DFT results

- non-crystalline As2Se3, reaction Se-Se + HF → Se-F + H-Se of one molecule with one Se-Se bond, at one 2.35 Å bond picked for a low transition state, with the attacked Se bonded to 1 Se and 1 As, and the leaving Se to 1 Se and 1 As at an angle of 92° to the bond, with the molecule beside it, before it reacts: r²SCAN+rVV10 (remark: a learned potential made the glass) distance from the attacked Se to the leaving Se 2.36 Å, distance from the attacked Se to the molecule's F 3.19 Å, distance from the molecule's F to the transferred H 0.96 Å, distance from the leaving Se to the transferred H 3.55 Å